We ran PBE0-D3(BJ) on the gas-phase reaction Zr(OMe)4(NH2Me) → Zr(OMe)4 + MeNH2 (remark: not checked against measurements) and found that its BDE_298 is 59.5 kJ/mol and its ΔS of reaction at T = 298 K and p = 1 bar is 139 J/(mol K).

We ran CCSD(T)//PBE0-D3(BJ) on the gas-phase reaction MnCl3 → MnCl2 + Cl (remark: a large T1 diagnostic) and found that its BDE_298 is 152.4 kJ/mol.

When the gas-phase reaction Cu(hfac)(vtms) → Cu(hfac) + SiMe3(vinyl) (hfac: hexafluoroacetylacetonato, vtms: vinyltrimethylsilane) is calculated with CCSD(T)//PBE0-D3(BJ), the BDE_298 is 189.1 kJ/mol.

When the gas-phase reaction HfCp(OiPr)3 → HfCp(OiPr)2 + OiPr is calculated with PBE0-D3(BJ) (remark: not checked against measurements), the BDE_298 is 454.7 kJ/mol and the ΔS of reaction at T = 298 K and p = 1 bar is 201 J/(mol K).

We ran PBE0-D3(BJ) on the gas-phase reaction Hf(NMe2)4(SMe2) → Hf(NMe2)4 + Me2S (remark: not checked against measurements) and found that its BDE_298 is 39.4 kJ/mol and its ΔS of reaction at T = 298 K and p = 1 bar is 185 J/(mol K).

When the gas-phase reaction Li(MeCp) → Li + MeCp is calculated with PBE0-D3(BJ) (remark: not checked against measurements), the BDE_298 is 329.9 kJ/mol and the ΔS of reaction at T = 298 K and p = 1 bar is 138 J/(mol K).

We ran ωB97M(2)//PBE0-D3(BJ) on the gas-phase reaction Zr(SiCl3)Cl3 → ZrCl3 + SiCl3 (remark: not checked against measurements) and found that its BDE_298 is 237.5 kJ/mol.

When the gas-phase reaction Hf(OH)2 → Hf(OH) + OH is calculated with CCSD(T)//PBE0-D3(BJ) (remark: not checked against measurements; spin-orbit coupling is treated only roughly), the BDE_298 is 564.2 kJ/mol.